At the r2SCAN+rVV10 level, Co3IrGe3Sb6Se3 (space group R3) shows a calculated minimum vertical gap between the valence and conduction bands of 0.40 eV.
According to r2SCAN, BaLa5AlSiN2 (space group P4/mmm) has a volume per atom of 27.0 Å³/atom.
At the r2SCAN level, CsRh8Be2Al4Te2 (space group P4/mmm, tetragonal) shows a specific surface energy of the easiest face in its most favourable termination of 0.25 J/m2 and a work function Φ for the most stable facet and termination of 0.98 eV.
At the BEEF-vdW level, SrSmTl2 (space group P4/mmm, tetragonal) (remark: 4f levels left out) shows a calculated Eg of 0.00 eV.
According to r2SCAN, interstitial H in YFe3Co2 (space group P6/mmm) has a binding energy of an extra hydrogen atom to the host lattice of 0.11 eV, a ΔV_rel(H_i) of 1.4 Å³, a change in total cell magnetisation on addition of one hydrogen atom of 0.43 Bohr magnetons and a decrease in total magnetic moment on adding one H atom of -0.43 Bohr magnetons.
According to r2SCAN, Sc4Sn3O12 (space group P-1, triclinic) has an elastic shear modulus of 84 GPa and a modulus of elasticity of 219 GPa.
According to HSE06, PdSe (space group P42/mbc, tetragonal) has a calculated Eg of 0.95 eV. Experiment gives PdSe (P42/m) a band gap of 0.2 eV (thermal gap).
According to r2SCAN+rVV10, Ba40NbGeBi14O16 (space group I4/mmm, tetragonal) has an enthalpy of formation of -1.81 eV per atom.
According to r2SCAN, Ba15Sc16Ir4O45 (space group C2/m, monoclinic) has a net spin moment of 0.00 μB/atom.
At the r2SCAN+rVV10 level, LiPb4GdTh6Cl36 (space group P-3) (remark: the magnetic order is undecided) shows a net spin moment of 0.15 μB/atom.
At the r2SCAN level, the (10-14) Ba6Pd5 surface (space group R-3, rhombohedral) shows a work function Φ of 2.21 eV.
At the r2SCAN level, V3WRe4OsAl (space group I4/mmm, tetragonal) shows an enthalpy of formation of -0.34 eV per atom.
At the r2SCAN level, the (111) surface of Pd5Si2 (space group C2/c) (remark: on (111), next to Pd) shows a H2S dissociation barrier relative to the adsorbed molecule at the r2SCAN level of 0.11 eV, a dissociative chemisorption energy of H2S with fragments on neighbouring sites at the r²SCAN level of -1.51 eV and a r2SCAN transition-state energy for H2S dissociation of -0.76 eV.
According to HSE06, ZnHfTa2O8 (space group P-421m, tetragonal) has a static dielectric constant κ of 37.1.
According to r2SCAN, the (001) surface of Zr3N4 (space group P21/m) has a work function Φ of 4.73 eV.
According to r2SCAN, Sm2DyAu3Sb4 (space group I-42d, tetragonal) has a K0 of 86 GPa.